Al9AgP4Se8 (001) [C2] by r²SCAN → ionization energy 5.56 eV
TaCuO3 (11-1) [P2_1/c] by r²SCAN+U+rVV10 → ionization energy 6.00 eV
Sr2CaSc2O6 [I4/mmm], (001) surface by r²SCAN → ionization energy 4.18 eV
InCl (010) [Cmcm] by r²SCAN+rVV10 → ionization energy 4.36 eV
MgLiOF (110) [P4/mmm] by r²SCAN → ionization energy 4.83 eV
VAgRb2Se4 (021) [Fddd] by r²SCAN+rVV10 → ionization energy 4.05 eV
Mo2Nb3KO14 (0001) [R-3m] by r²SCAN → ionization energy 8.28 eV
CuBa6Sb2 (10-10) [P-62m] by r²SCAN → ionization energy 2.10 eV
Ga2ZnGeP4 (102) [I-42m] by r²SCAN → ionization energy 5.49 eV
CrOF3 (100) [P4_1] by r²SCAN+U+rVV10 → ionization energy 8.91 eV
ZnBeTe2 [Pna21], (010) surface by r²SCAN+rVV10 → ionization energy 5.44 eV
PtGe3O8 (20-1) [C2/m] by GGA-PBEsol → ionization energy 6.95 eV
BaCu3PaSe5 [C2/m], (100) surface by r²SCAN → ionization energy 2.86 eV
PtBa2O3 (001) [Immm] by r²SCAN → ionization energy 1.97 eV
YLa3Si4O13 (001) [P-1] by r²SCAN → ionization energy 6.15 eV
PbBaTe2 (10-14) [R-3m] by r²SCAN → ionization energy 4.66 eV